{"formula": "B1 Hf5 N4", "sg": "I4/m, No. 87", "case": "V_N⁰ defect", "xc": "r2SCAN meta-GGA", "change of the net moment by a vacancy [μB]": 0.00}
{"formula": "Sc5 Se5 Si1", "sg": "C2/m, No. 12", "case": "V_Se⁰ defect", "xc": "r2SCAN meta-GGA", "change of the net moment by a vacancy [μB]": 0.00}
{"formula": "rutile rhodium(IV) oxide", "case": "V_O⁰ defect", "xc": "r2SCAN meta-GGA", "change of the net moment by a vacancy [μB]": -1.63}
{"formula": "CaAu", "sg": "Cmcm", "case": "neutral Ca vacancy", "xc": "r2SCAN meta-GGA", "change of the net moment by a vacancy [μB]": 0.00}
{"formula": "Cd2 O4 Ti1", "sg": "Pbam, No. 55", "case": "V_O⁰ defect", "xc": "r2SCAN meta-GGA", "change of the net moment by a vacancy [μB]": 0.00}
{"formula": "N5 Nb4", "sg": "I4/m, No. 87", "case": "V_N⁰ defect", "xc": "r2SCAN meta-GGA", "change of the net moment by a vacancy [μB]": 0.00}
{"formula": "Cr3 Rh7", "sg": "C2/m, No. 12", "case": "V_Rh⁰ defect", "xc": "r2SCAN meta-GGA", "change of the net moment by a vacancy [μB]": 0.61}
{"formula": "rhombohedral indium(II) selenide", "case": "V_Se⁰ defect", "xc": "r2SCAN+rVV10", "change of the net moment by a vacancy [μB]": 0.00}
{"formula": "Bi4 Cd1 Ga4 S1", "sg": "R3m, No. 160", "case": "V_S⁰ defect", "xc": "r2SCAN+rVV10", "change of the net moment by a vacancy [μB]": 0.00}
{"formula": "Hf1 Li2 O6 W1", "sg": "R3, No. 146", "case": "V_O⁰ defect", "xc": "r2SCAN meta-GGA", "change of the net moment by a vacancy [μB]": 0.00}
{"formula": "CaMgGeO₄ olivine", "case": "V_Mg⁰ defect", "xc": "r2SCAN meta-GGA", "change of the net moment by a vacancy [μB]": 2}
{"formula": "Hf1 Pb1 Se4 Tl2", "sg": "C2/c, No. 15", "case": "V_Pb⁰ defect", "xc": "r2SCAN+rVV10", "change of the net moment by a vacancy [μB]": 0.00}
{"formula": "Hf1 In2 S3", "sg": "P2₁/m, No. 11", "case": "V_In⁰ defect", "xc": "r2SCAN meta-GGA", "change of the net moment by a vacancy [μB]": 0.00}
{"formula": "Cu2 Ge1 Te4 Tl2", "sg": "Fmm2, No. 42", "case": "V_Te⁰ defect", "xc": "r2SCAN meta-GGA", "change of the net moment by a vacancy [μB]": 0.00}
{"formula": "Ag1 As1 Ga2 Se2", "sg": "I4̄m2, No. 119", "case": "V_Se⁰ defect", "xc": "r2SCANh", "change of the net moment by a vacancy [μB]": 0.00}
{"formula": "Mg1 Ru2 Ta1", "sg": "Fm3̄m, No. 225", "case": "V_Ru⁰ defect", "xc": "r2SCAN meta-GGA", "change of the net moment by a vacancy [μB]": 0.00}
{"formula": "O8 Si2 V3", "sg": "Cmce, No. 64", "case": "Vac_Si⁰ defect", "xc": "r2SCAN meta-GGA", "change of the net moment by a vacancy [μB]": 1.97}
{"formula": "As2 Ga3 Li1 Te2", "sg": "P4̄m2, No. 115", "case": "V_Ga⁰ defect", "xc": "r2SCAN+rVV10", "change of the net moment by a vacancy [μB]": 1}
{"formula": "In1 Sc1 Se2", "sg": "R3̄m, No. 166", "case": "V_In⁰ defect", "xc": "r2SCAN meta-GGA", "change of the net moment by a vacancy [μB]": 0.00}
{"formula": "InIrO4", "sg": "P21/c", "case": "neutral O vacancy", "xc": "r2SCAN meta-GGA", "change of the net moment by a vacancy [μB]": 0.70}
{"formula": "Li1 Mn2 O3", "sg": "P1, No. 1", "case": "V_O⁰ defect", "xc": "r2SCAN+U", "change of the net moment by a vacancy [μB]": 0.00}
{"formula": "Cu3 Dy1 S3", "sg": "R3̄, No. 148", "case": "V_Cu⁰ defect", "xc": "r2SCAN meta-GGA", "remark": "4f moments left out", "change of the net moment by a vacancy [μB]": 0.00}
{"formula": "Ba1 F7 Ga1 Mn1", "sg": "C2/c, No. 15", "case": "V_Mn⁰ defect", "xc": "r2SCAN+U", "change of the net moment by a vacancy [μB]": 3}
{"formula": "ε-silver vanadium oxide", "case": "Vac_O⁰ defect", "xc": "r2SCAN meta-GGA", "remark": "unsure", "change of the net moment by a vacancy [μB]": 0.00}